DFT results

HSE run on carbon dangling bond (three silicon neighbors) with added fluorine near the interface between SiO2 and the polar faces of 4H-SiC, 0.9 Å into the 4H-SiC from its (000-1) carbon-face interface with SiO2 (interface 2) (remark: one site in one model; the site was built around H, so may be tight; a lower structure may be missing; not checked against measurements) finished: binding energy (positive if bound) relative to interstitial F 7.3 Å into the 4H-SiC (Fermi level at the VBM of 4H-SiC) = 3.11 eV, binding energy (positive if bound) relative to interstitial F 7.3 Å into the 4H-SiC (Fermi level at mid-gap of 4H-SiC) = 3.74 eV, binding energy (positive if bound) relative to interstitial F 7.3 Å into the 4H-SiC (Fermi level at the CBM of 4H-SiC) = 0.90 eV